Computed values

Within GGA-PBEsol, ZrTiTa2Si2 (Amm2) is found to have a density of electronic states g(E) within roughly 0.2 eV on either side of the Fermi level of 0.865 states/eV per atom.